Sb4S2SeTe3 [Cm], 2D sheet, 3 layers thick by DFT-LDA (remark: doubtful) -> work function 6.1 eV
Y4Ag [I4/mmm], (101) face, 6.9 Å slab by WC -> work function 2.1 eV
TaSn3S8 [C2/m], 2D sheet, 2 layers thick by HSE06+D3(BJ) -> work function 5.6 eV
MoCo3Al2 [P4/mmm], (110) face, 5.8 Å slab by HSE -> work function 4.6 eV